At the rev-vdW-DF2 level, the band of the rock of PH2 bonded to Si (one mode per cell) at the reacting site after the step PH3(g) → PH2* + H* (at an adatom and the nearest rest atom (bare Si and bare Si)) on clean Si(111)-2×2 with adatoms (1.5 nm² cell) (remark: not checked against measurements; the product may have lower forms) shows an infrared intensity (per cell, field normal to the surface) of 0.0 km/mol.